DFT results

Ba₃ZrTi₂O₉ in Cmmm, ε_[100] = +1.5%, uniaxial
functional: GGA-PBE
lattice parameter a: 5.861 Å
lattice parameter b: 17.27 Å
c lattice constant: 4.097 Å
ρ: 5.951 g/cm^3
average nearest-neighbour interatomic distance: 2.174 Å
shortest bond length from O to its first coordination sphere: 1.982 Å

ThMn12-type SmTiFe₁₁ in Imm2
functional: GGA-PBE
lattice parameter a: 4.703 Å
lattice parameter b: 8.517 Å
c lattice constant: 8.533 Å

Mg14CdSb in P-6m2
functional: r²SCAN
remark: doubtful: the k-mesh, or the interpolation on it, may be too coarse
lattice parameter a: 6.338 Å
c lattice constant: 10.21 Å

Ho₂Ni₁₇C₃ in R3̄m
functional: GGA-PBE
lattice parameter a: 8.515 Å
c lattice constant: 12.24 Å